First-principles data

Compound; Symmetry; System; Method; Remark; Result
AgZnInTe3 (silver zinc indium telluride); C222_1, #20; -; r2SCAN+rVV10; -; "ρ_calc 5.88 g/cm^3; ΔE vs. competing phases 10 meV/atom; crystal binding energy relative to isolated atoms 2.89 eV/atom"
calcium hexaborate; P2_1/c, #14; -; DFT (r2SCAN); -; incompressibility 70 GPa
Pt3Cd intermetallic; Cmmm, #65; -; DFT (r2SCAN); -; ΔEf -0.2 eV/atom
SrPd5Sn3 intermetallic; Cmcm, #63; -; DFT (r2SCAN); -; ΔEf -0.6 eV/atom
YVO3; Pnma; (121) surface; PET-MAD, on structures that it relaxed and DFT didn't; on (121), O next to V and Y, H to O and Y; "dissociation barrier of adsorbed H2O (MLIP, on MLIP-relaxed structures) 0.23 eV; energy of the H2O dissociation transition state, optimised and evaluated with a machine-learned interatomic potential -0.93 eV"
InGa2AlO6 (indium gallium aluminum oxide); P-1, #2; -; DFT (r2SCAN); -; ΔEf -2.3 eV/atom
KWSbO6 (1 0 0) surface; Ima2, #46; -; band alignment in G0W0 (on r2SCAN's bands); a learned potential puts a cut that couldn't be used 0.13 J/m² lower; "G₀W₀ ionisation potential (IP) 8.41 eV; EA (G0W0) 3.36 eV; CBM energy above the H⁺/H₂ redox level at pH 7 (G₀W₀) 0.66 eV; hole driving force for water oxidation (G0W0, pH 7) 3.16 eV; lower of the G0W0 driving forces for HER and OER on the most stable facet at pH 7 0.66 eV"
La2NiIr intermetallic; Amm2, #38; -; DFT (r2SCAN); -; "ρ_calc 9.38 g/cm^3; ΔE vs. competing phases 27 meV/atom; crystal binding energy relative to isolated atoms 5.46 eV/atom; DOS at the Fermi level 0.59 per eV per atom"
ilmenite-type ZnMnO3 (0001) surface; -; -; HSE06, as a correction to r2SCAN+U+rVV10; -; "E_vac − E_VBM (HSE06) 7.23 eV; E_vac − E_CBM (HSE06, most stable face) 3.91 eV"
YCo2In intermetallic; Pmma, #51; -; DFT (r2SCAN); -; volume per atom 18 Å^3/atom
CaNiVO(PO4)2; Pnma; -; r2SCAN+U; -; "highest magnetic moment on any atom 1.71 μ_B; magnetization 0.00 T; energy of the lowest non-ferromagnetic order relative to the ferromagnetic state -2 meV per magnetic atom"
chromium sulfide chloride; Pmmn, #59; -; r2SCAN+rVV10; -; ΔEf -1.3 eV/atom